Task: estimate the DFT (r2SCAN) result for MoTaC2 in No. 187.
Answer: density of states within about 0.2 eV of the Fermi level 0.498 states/eV per atom and mean Fermi velocity 3.711 10⁵ m/s